Task: estimate the LAK result for K4ZnP2 (R-3m).
Answer: computed band gap in LAK 1.45 eV

Task: estimate the LAK result for BaFe2O4 (barium monoferrite) (P6322).
Answer: computed band gap in LAK 3.21 eV